When CdHgZnSe3 (space group Cm, monoclinic) is calculated with r²SCAN, the calculated bandgap energy is 0.57 eV.
We ran PBEsol+U on BeZnTe2 (space group P-4m2, tetragonal) and found that its mean electronic dielectric constant ε_∞ is 8.031, its zero-frequency electronic refractive index (directional average) is 2.834 and its optical birefringence (extraordinary minus ordinary) is 0.009.